{"formula": "AgBi4La2Rh", "sg": "P-4m2, #115", "xc": "r2SCAN+rVV10", "ħω_p (intraband, unscreened) [eV]": 3.70, "smallest eigenvalue of the unscreened plasma frequency tensor [eV]": 2.13, "position of the lowest plasmon resonance [eV]": 12.51, "Q_LSP (−ε′/ε″) at 633 nm": 0.03, "solar absorptance of an opaque sample [%]": 42, "luminous transmittance of a 10 nm thick film [%]": 36}
{"formula": "AlBiS2", "sg": "P3m1, #156", "xc": "r2SCAN+rVV10", "ħω_p (intraband, unscreened) [eV]": 4.98, "smallest eigenvalue of the unscreened plasma frequency tensor [eV]": 0.41, "position of the lowest plasmon resonance [eV]": 1.68, "interband transition threshold [eV]": 1.67, "transparency bandwidth above the plasmon resonance [eV]": 0.00, "solar absorptance of an opaque sample [%]": 49}
{"formula": "C15 Mn2U", "xc": "r²SCAN", "ħω_p (intraband, unscreened) [eV]": 3.05, "position of the lowest plasmon resonance [eV]": 10.71, "Q_LSP (−ε′/ε″) at 633 nm": 0.26, "solar absorptance of an opaque sample [%]": 36, "luminous transmittance of a 10 nm thick film [%]": 16, "mean imaginary part of the interband dielectric function from 800 to 2500 nm": 57}
{"formula": "Ag3FeSc4", "sg": "P4/mmm, #123", "xc": "r²SCAN", "ħω_p (intraband, unscreened) [eV]": 4.77, "smallest eigenvalue of the unscreened plasma frequency tensor [eV]": 3.97, "position of the lowest plasmon resonance [eV]": 11.55, "Q_LSP (−ε′/ε″) at 633 nm": 0.29, "solar absorptance of an opaque sample [%]": 42, "luminous transmittance of a 10 nm thick film [%]": 45}
{"formula": "Cu2Pd3Sn", "sg": "Cmmm, #65", "xc": "r²SCAN", "ħω_p (intraband, unscreened) [eV]": 5.28, "smallest eigenvalue of the unscreened plasma frequency tensor [eV]": 4.82, "Q_LSP (−ε′/ε″) at 633 nm": 0.51, "solar absorptance of an opaque sample [%]": 34, "luminous transmittance of a 10 nm thick film [%]": 31, "hyperbolic window width [eV]": 0.00}
{"formula": "GeS3Sc6Se2", "sg": "C2/m, #12", "xc": "r²SCAN", "ħω_p (intraband, unscreened) [eV]": 3.94, "smallest eigenvalue of the unscreened plasma frequency tensor [eV]": 3.77, "position of the lowest plasmon resonance [eV]": 18.74, "solar absorptance of an opaque sample [%]": 51, "luminous transmittance of a 10 nm thick film [%]": 50, "hyperbolic window width [eV]": 0.00}
{"formula": "NiPdSc", "sg": "C2/m, #12", "xc": "r²SCAN", "ħω_p (intraband, unscreened) [eV]": 4.08, "smallest eigenvalue of the unscreened plasma frequency tensor [eV]": 3.35, "position of the lowest plasmon resonance [eV]": 11.23, "Q_LSP (−ε′/ε″) at 633 nm": 0.04, "solar absorptance of an opaque sample [%]": 43, "luminous transmittance of a 10 nm thick film [%]": 22}
{"formula": "SrMg3In9", "sg": "C2/m", "xc": "r²SCAN", "ħω_p (intraband, unscreened) [eV]": 5.91, "smallest eigenvalue of the unscreened plasma frequency tensor [eV]": 5.54, "position of the lowest plasmon resonance [eV]": 11.05, "Q_LSP (−ε′/ε″) at 633 nm": 1.0, "solar absorptance of an opaque sample [%]": 18, "luminous transmittance of a 10 nm thick film [%]": 14}
{"formula": "Ca2NiAl3", "sg": "R-3m", "xc": "r²SCAN", "ħω_p (intraband, unscreened) [eV]": 4.75, "smallest eigenvalue of the unscreened plasma frequency tensor [eV]": 4.52, "position of the lowest plasmon resonance [eV]": 13.30, "Q_LSP (−ε′/ε″) at 633 nm": 0.32, "solar absorptance of an opaque sample [%]": 36, "luminous transmittance of a 10 nm thick film [%]": 25}
{"formula": "Ga4InPt", "sg": "P2_1/m, #11", "xc": "r²SCAN", "ħω_p (intraband, unscreened) [eV]": 5.90, "smallest eigenvalue of the unscreened plasma frequency tensor [eV]": 4.66, "position of the lowest plasmon resonance [eV]": 14.14, "Q_LSP (−ε′/ε″) at 633 nm": 0.64, "solar absorptance of an opaque sample [%]": 25, "luminous transmittance of a 10 nm thick film [%]": 13}
{"formula": "TaNbIrPt", "sg": "Pmmm", "xc": "r²SCAN", "ħω_p (intraband, unscreened) [eV]": 7.03, "smallest eigenvalue of the unscreened plasma frequency tensor [eV]": 6.98, "position of the lowest plasmon resonance [eV]": 13.81, "solar absorptance of an opaque sample [%]": 38, "luminous transmittance of a 10 nm thick film [%]": 14, "hyperbolic window width [eV]": 0.00}
{"formula": "In2Ir3S2", "sg": "R-3m, #166", "xc": "r²SCAN", "ħω_p (intraband, unscreened) [eV]": 3.08, "smallest eigenvalue of the unscreened plasma frequency tensor [eV]": 2.98, "position of the lowest plasmon resonance [eV]": 21.89, "solar absorptance of an opaque sample [%]": 54, "luminous transmittance of a 10 nm thick film [%]": 27, "hyperbolic window width [eV]": 0.00}
{"formula": "Co2CuNi3", "sg": "P4/mmm, #123", "xc": "r²SCAN", "ħω_p (intraband, unscreened) [eV]": 6.80, "smallest eigenvalue of the unscreened plasma frequency tensor [eV]": 6.51, "position of the lowest plasmon resonance [eV]": 11.59, "Q_LSP (−ε′/ε″) at 633 nm": 0.61, "solar absorptance of an opaque sample [%]": 28, "luminous transmittance of a 10 nm thick film [%]": 21}
{"formula": "Au4Ca3Mg7", "sg": "C2/m, #12", "xc": "r²SCAN", "ħω_p (intraband, unscreened) [eV]": 4.31, "smallest eigenvalue of the unscreened plasma frequency tensor [eV]": 3.48, "position of the lowest plasmon resonance [eV]": 9.67, "Q_LSP (−ε′/ε″) at 633 nm": 1.5, "solar absorptance of an opaque sample [%]": 22, "luminous transmittance of a 10 nm thick film [%]": 36}
{"formula": "C3N2Nb8", "sg": "C2/m, #12", "xc": "r²SCAN", "ħω_p (intraband, unscreened) [eV]": 3.57, "smallest eigenvalue of the unscreened plasma frequency tensor [eV]": 3.25, "position of the lowest plasmon resonance [eV]": 20.98, "solar absorptance of an opaque sample [%]": 43, "luminous transmittance of a 10 nm thick film [%]": 21, "hyperbolic window width [eV]": 0.00}
{"formula": "Ga5In", "sg": "Cmmm, #65", "xc": "r²SCAN", "ħω_p (intraband, unscreened) [eV]": 10.89, "smallest eigenvalue of the unscreened plasma frequency tensor [eV]": 10.54, "position of the lowest plasmon resonance [eV]": 13.06, "Q_LSP (−ε′/ε″) at 633 nm": 2.6, "solar absorptance of an opaque sample [%]": 9, "luminous transmittance of a 10 nm thick film [%]": 9}